{"formula": "Zn2Al2S2Se3", "sg": "P-3m1", "xc": "SCAN+rVV10", "mean atomic volume [Å3/atom]": 21.1}
{"formula": "Zn7HgSe7Te", "sg": "P3m1", "case": "-2% uniaxial strain along [0001]", "xc": "PET-OMat-S (machine-learned potential)", "mean atomic volume [Å3/atom]": 25.0}